First-principles data

Formula	System	Method	Remark	Result
Si32P4O74 supercell representing PSG with Si/P = 8	reaction P=O + HF → P(F)-OH of one molecule with one P=O bond, at one 1.45 Å bond picked for a low product, with the attacked P bonded to 4 O, and the double bond's O to 1 P	PBE0-D3(BJ) on r²SCAN+rVV10 geometries	barely checked against measurements; the glass is a bond-switching model; probably about 0.2 eV too low, to judge by coupled cluster on molecules	transition-state energy relative to the gas-phase molecule and pristine glass 0.48 eV; Ea (from the molecule's lowest state next to the bond) 1.09 eV
pristine W(110)	reaction HfCp(NMe2)3 → C11H22HfN3* + H* (by C-H scission; HfCp(NMe2)3 = (cyclopentadienyl)tris(dimethylamido)hafnium) at a full inhibitor layer of trichloro(propyl)silane (bound by Si(nPr)Cl3 → SiC3H7* + 3 Cl*; 1.3 per nm²), less one molecule per cell,, surface cell area 1.48 nm²	rev-vdW-DF2//r²SCAN+rVV10	not checked against measurements; an unconfirmed saddle; the inhibitors move aside, over an unknown barrier	TS energy relative to separated reactants -2.45 eV; Ea from the adsorbed state 0.27 eV; ΔE‡ shift of the TS level by the inhibitor (inhibited − uninhibited, best site on each) 0.22 eV
bare TiN(100)	reaction [C4H12NSi]* + Hf(NMe2)4 → NMe2* + [C4H12NSi]Hf(NMe2)3* (Hf(NMe2)4 = tetrakis(dimethylamido)hafnium) at a full inhibitor layer of bis(dimethylamino)dimethylsilane (bound by SiMe2(NMe2)2 → SiC4H12N* + C2H6N*; 1.1 per nm²), 1.78 nm² cell	r²SCAN+rVV10	not checked against measurements; a higher saddle may lie on the way; an unconfirmed saddle; other bonds change too	TS energy relative to separated reactants 1.77 eV; Ea from the adsorbed state 2.62 eV
pristine Mo(110)	reaction Ru(EtCp)2 → C14H17Ru* + H* (by C-H scission; Ru(EtCp)2 = bis(ethylcyclopentadienyl)ruthenium) at a full inhibitor layer of butylphosphonic acid (bound by BuPO3H2 → PC4H10O3* + ½ H2; 5.9 per nm²), surface cell area 1.54 nm²	optB88-vdW//r²SCAN+rVV10	not checked against measurements; a surface atom is drawn up, over an unknown barrier; an inhibitor lifts off the surface, over an unknown barrier; from a constrained structure, not a true saddle; includes a rearrangement of the surface; its electronic state is in doubt; the inhibitors move aside, over an unknown barrier	TS energy relative to separated reactants 8.42 eV; Ea from the adsorbed state 9.11 eV; ΔE‡ shift of the TS level by the inhibitor (inhibited − uninhibited, best site on each) 10.91 eV
F-terminated amorphous HfO2 (6.7 F nm⁻²)	reaction F* + BuSH → SBu* + HF (BuSH = butanethiol), surface cell area 1.19 nm²	ωB97M-V//r²SCAN+rVV10	r2SCAN+rVV10 missed its lab check on barriers; one patch of a glass that a learned potential made; the slab has a lower form	TS energy relative to separated reactants -0.06 eV
amorphous SiO2 with 4.1×10¹⁴ OH/cm²	reaction O-[C3H9Si]* + HfCp(OMe)3 → O-Hf(C5H5)(OMe)2* + [C3H9Si]OMe (HfCp(OMe)3 = (cyclopentadienyl)trimethoxohafnium) at a full inhibitor layer of (dimethylamino)trimethylsilane (bound by SiMe3(NMe2) + H* → SiC3H9* + C2H7N; 2.8 per nm²), surface cell area 1.45 nm²	r²SCAN+rVV10	not checked against measurements; one patch of a glass that a learned potential made; the slab has a lower form	TS energy relative to separated reactants 0.75 eV; Ea from the adsorbed state 1.49 eV; reaction energy from the separated reactants to the adsorbed products -0.31 eV; energy of the separated products relative to the separated reactants -0.04 eV
amorphous Ta2O5 with 4.7×10¹⁴ OH/cm²	reaction MoCl5 → MoCl4* + Cl* at a full inhibitor layer of butanethiol (bound by BuSH + OH* → C4H9S* + H2O; 3.1 per nm²), surface cell area 1.27 nm²	HSE06-D3(BJ)//r²SCAN+rVV10	not checked against measurements; an unconfirmed saddle; one patch of a glass that a learned potential made; other bonds change too; the slab has a lower form	TS energy relative to separated reactants -0.97 eV
pristine Cu(111)	reaction C4H10N* + H2O → BuNH2 + OH* at a full inhibitor layer of butylamine (bound by BuNH2 → C4H10N* + ½ H2; 6.1 per nm²), surface cell area 1.48 nm²	RPBE//r²SCAN+rVV10	r2SCAN+rVV10 missed its lab check on layers' densities and losses; an unconfirmed saddle	TS energy relative to separated reactants 1.17 eV; largest on-path barrier, referenced to a local minimum along the path -0.02 eV
amorphous Al2O3 with 7.2 OH per nm²	reaction O-H* + MoCl5 → O-MoCl4* + HCl at a full inhibitor layer of pivalic acid (bound by tBuCOOH + OH* → C5H9O2* + H2O; 3.6 per nm²), less one molecule per cell,, 1.11 nm² cell	rev-vdW-DF2//r²SCAN+rVV10	not checked against measurements; from a constrained structure, not a true saddle; one patch of a glass that a learned potential made; the slab has a lower form; the true top may be higher	TS energy relative to separated reactants 0.42 eV; Ea from the adsorbed state 1.12 eV; ΔE‡ shift of the TS level by the inhibitor (inhibited − uninhibited, best site on each) 1.43 eV
pristine Ru(0001)	reaction CCTBA → Co2(CO)6* + C6H10* (CCTBA = dicobalt hexacarbonyl tert-butylacetylene), surface cell area 1.01 nm²	RPBE//r²SCAN+rVV10	r2SCAN+rVV10 missed its lab check on barriers; a higher saddle may lie on the way; crowded by its periodic images; the saddle covers only part of the step; the saddle may be that of another motion	TS energy relative to separated reactants -1.62 eV
a-Si3N4 with 4.3 NH2/nm² and 4.3 NH/nm²	reaction Mo(CO)6 → MoC6O6(NH2)* (in which the surface's Si-N bond parts, with what it took from the surface in brackets) at a full inhibitor layer of 2,2,6,6-tetramethyl-3,5-heptanedione (enol) (bound by Hthd + NH2* → C11H19O2* + NH3; 1.7 per nm²), less one molecule per cell,, surface cell area 1.16 nm²	r²SCAN+rVV10	not checked against measurements; its edge-sharing tetrahedra may be unusually reactive; one patch of a glass that a learned potential made; the reference layer relaxed to a lower form; the slab has a lower form	TS energy relative to separated reactants 0.96 eV; Ea from the adsorbed state 1.62 eV; ΔE‡ shift of the TS level by the inhibitor (inhibited − uninhibited, best site on each) -0.04 eV; reaction energy from the separated reactants to the adsorbed products -0.55 eV
disordered RuO2 layer on Ru(0001), with 3.8 OH per nm² (a model of ruthenium's native oxide)	reaction SiMe2(NMe2)2 → SiMe2(NMe2)* + NMe2* (SiMe2(NMe2)2 = bis(dimethylamino)dimethylsilane), 1.57 nm² cell	r²SCAN+rVV10	this method missed its lab check on barriers; one patch of a glass that a learned potential made	TS energy relative to separated reactants -0.39 eV
SiN:H (amorphous, H content 20 at.%, model Si44N62H26)	reaction Si-H + H2S → Si-SH + H2 of one molecule with one Si-H bond, min. found across such bonds	r²SCAN+rVV10	barely checked against measurements; the glass is a bond-switching model; probably about 0.2 eV too low, to judge by coupled cluster on molecules	transition-state energy relative to the gas-phase molecule and pristine glass 1.05 eV
methyl-terminated OSG (SiCOH) with Me/Si = 1.0 (Si22C22O33H66 cell)	reaction Si-O + HF → Si-F + H-O of one molecule with one Si-O bond, min. found across such bonds	r²SCAN on r²SCAN+rVV10 geometries	barely checked against measurements; the glass is a bond-switching model; probably about 0.2 eV too low, to judge by coupled cluster on molecules; a higher saddle may lie on the way	transition-state energy relative to the gas-phase molecule and pristine glass 0.68 eV
Si-rich hydrogenated amorphous silicon nitride (a-SiN:H, 13 at.% H, Si52N56H16 supercell)	reaction Si-Si + HF → Si-F + H-Si of one molecule with one Si-Si bond, at one 2.44 Å bond picked for a low product, with the attacked Si bonded to 3 N and 1 Si, and the leaving Si to 3 N and 1 Si at angles of 90°, 114° and 119° to the bond	r²SCAN+rVV10	barely checked against measurements; the glass is a bond-switching model; probably about 0.2 eV too low, to judge by coupled cluster on molecules; the highest of 2 saddles; a higher saddle may lie on the way	transition-state energy relative to the gas-phase molecule and pristine glass 1.28 eV; Ea (from the molecule's lowest state next to the bond) 0.51 eV
hydroxylated m-ZrO2(-111) with 4.5 bridging OH/nm²	reaction O-[C6H11]* + Ru(EtCp)2 → O-Ru(EtCp)* + [C6H11]EtCp* (Ru(EtCp)2 = bis(ethylcyclopentadienyl)ruthenium) at a full inhibitor layer of 3-hexyne (bound by hexyne + H* → C6H11*; 3.0 per nm²), surface cell area 1.33 nm²	optB88-vdW//r²SCAN+rVV10	not checked against measurements; from a constrained structure, not a true saddle	TS energy relative to separated reactants 7.06 eV; Ea from the adsorbed state 7.97 eV